[r2SCAN+rVV10] amorphous SiO2 containing one OH for every six silicon atoms (simulated as Si36O75H6), one He atom, lowest-energy solute site in one amorphous cell, centred 3.04 Å from the nearest atom of the solute-free host, minimum solute–host separation r(He–O) = 3.05 Å (remark: not checked against measurements; the glass is a bond-switching model): solution energy (from the free gas, negative if bound) = -0.04 eV, zero-point correction to the solution energy = 0.01 eV
[PBE0-D3(BJ)//ωB97X-D3(BJ)] gas-phase dissociative ionization e⁻ + Hf(NEt2) → Hf + NEt2⁺ (rearranged) + 2 e⁻ (remark: not checked against measurements; an atom's spin-orbit lowering may be too small): thermochemical threshold energy at 0 K = 9.01 eV
[transition-state theory on PBEsol with r2SCAN+rVV10's prefactor] isolated Mo adatom at an Sb-alloyed close-packed step edge on Mo(110) (Sb in alternate edge sites) (remark: the same calculation in r2SCAN+rVV10 missed its lab check on barriers; the adatom is metastable, as it's lower once it enters or rearranges the surface; the added element's arrangement is assumed): rate per path of hopping on the terrace (25 °C) = 230 s⁻¹, rate per path of hopping on the terrace (100 °C) = 23000 s⁻¹, rate per path of hopping on the terrace (250 °C) = 4.4e+06 s⁻¹, rate per path of hopping on the terrace (400 °C) = 8e+07 s⁻¹
[harmonic transition-state theory on r2SCAN+rVV10//rev-vdW-DF2] decomposition of surface-bound Ti(C2H4)Br3 to surface-bound TiBr3 and C2H4 on aluminum-terminated Al3Ti(110) (remark: the same calculation in rev-vdW-DF2 missed its lab check on barriers; may include the slab's own magnetism; the program warned about an electronic state): log10 of the backward rate constant in s⁻¹ (300 °C, per site at unit coverages) = 11.2
[a mean-field microkinetic model on RPBE//rev-vdW-DF2 (worse than guessing on published processes)] ruthenium thermal ALD on Ru(10-15), metal precursor dicarbonyl(cyclopentadienyl)(ethyl)ruthenium(II), co-reactant N2H4, doses: 10 Pa for 2 s then 100 Pa for 10 s, with 5 s purges (remark: this model missed its lab check; every site acts as a step edge in the model; the precursor already loosens a ligand as it lands; the model has no sink for the precursor's carbon, so any that stays limits growth; no growth of Ru, with solid C favoured; that may be false, as this functional puts deposition too far uphill): net Ru growth per cycle (100 °C) = 0.00 atoms/nm², net Ru growth per cycle (200 °C) = 0.00 atoms/nm²
[RPBE-D3//r2SCAN+rVV10] NEt3 adsorbed on hydroxylated monoclinic ZrO2(-111), with 4.5 bridging OH per nm², molecular adsorption, coverage 0.75 nm⁻² (remark: not checked against measurements): adsorption energy (negative if bound) = -0.85 eV
[PBEsol on HSE06 geometries] Si, Fe interstitial defect complexed with substitutional Zn, charge -1, spin 3/2, about C3v symmetry, nucleus: Si with 4 Si at 2.35 to 2.36 Å, 4.61 Å from the atom with the most spin, mean of 3 alike (remark: the isotropic part lacks core polarization): isotropic ²⁹Si hyperfine coupling a = -0.10 MHz, axial ²⁹Si hyperfine coupling b (A∥ = a + 2b) = -0.42 MHz
[r2SCAN] amorphous In-Ga oxide (In:Ga = 1:1), O atom (bonded to 1 In and 2 Ga; 2.31 Å from the defect) at an O vacancy holding two H (charge +2; as one H on metal and a hydroxyl; the missing O was bonded to 1 In and 2 Ga; nearest metals Ga at 1.8 Å, Ga at 1.9 Å, In at 2.4 Å, Ga at 3.4 Å and In at 3.8 Å) (remark: not checked against measurements; a learned potential made the glass; without the cell's charged background, about 0.2 eV higher per unit of positive charge; with the core hole its sign may differ): initial-state O 1s binding-energy shift (relative to its element's mean in the defect-free film) = 0.46 eV, initial-state O 1s binding-energy shift (relative to the same atom without the defect) = 0.66 eV
[ωB97M-V/SMD//B3LYP-D4 with 12 explicit outer waters and a learned potential's vibrations] the aqueous conversion of [MoO3(C6H4O2)]²⁻ (square pyramidal, singlet, ligand bound by 2 phenolic O) to [MoO3(C6H4O2)(H2O)]²⁻ (octahedral, singlet, ligand bound by 2 phenolic O), balanced by liquid water; ligand, in any protonation state: catecholate (remark: not checked against measurements; unsure by about 10 kJ/mol): standard Gibbs energy change at 25 °C = 5.0 kJ/mol
[r2SCAN + T-matrix and Boltzmann transport] AlN, Ni interstitial defect, charge state +2, 2 unpaired electrons, free-carrier scattering neglected, directionally averaged (remark: this method missed its lab check on dopants that give free carriers; the defect's scattering is probably a little low; leaves out scattering by the defect's spin or reorientation): lattice thermal conductivity at 300 K (1e17 defects/cm³) = 344 W/(m K), lattice thermal conductivity at 300 K (1e18 defects/cm³) = 337 W/(m K), lattice thermal conductivity at 300 K (1e19 defects/cm³) = 289 W/(m K), lattice thermal conductivity at 300 K (1e20 defects/cm³) = 154 W/(m K), lattice thermal conductivity at 300 K (1e21 defects/cm³) = 52.2 W/(m K)
[LDA on r2SCAN+rVV10 geometries] w-Al0.741Zn0.130Hf0.130N with a 180° domain wall on (10-10), inversion boundary IDB* with zigzag structure, one sample of random alloy disorder on 216 sites (remark: not checked against measurements): wall energy = 188 mJ/m², mean barrier for the wall to move one step, held flat = 348 mJ/m²
[LC-ωPBE] •N≡Ga3 center near the interface of Si3N4 on GaN(1-100), 1.0 Å into the GaN from interface 2, total charge 0, reaction: N• + H2 → N-H + H (remark: one path at one site in one model; not checked against measurements): energy of the final state relative to the neutral dangling bond alone and H2 in the gas = -0.16 eV, reaction energy from separated reactants to separated products = -0.29 eV